r2SCAN molecular dynamics gives a struck In lattice atom in InGaAs2 (CuAu-ordered zinc blende structure, bonded to 4 As, 144-atom cell at 0 K, kicked along [1 0.68 -0.52], 62° from pointing at a bonded neighbour, on a line that passes 1.3 Å from the As atom 4.7 Å ahead, one trajectory after a recoil of 10.9 eV) a minimum Ga–In distance reached in the cell of 2.60 Å and a minimum In–In distance reached in the cell of 2.47 Å.